| Compound | Theory | Remark | Average Hf Born effective charge Z* [e] | Average Mg Born effective charge Z* [e] | Average O Born effective charge Z* [e] | Average Ta Born effective charge Z* [e] |
|---|---|---|---|---|---|---|
| glassy Ta0.54Mg0.37Hf0.09O1.9 | r²SCAN+rVV10 | a learned potential made the glass | 4.92 | 2.30 | -2.29 | 5.67 |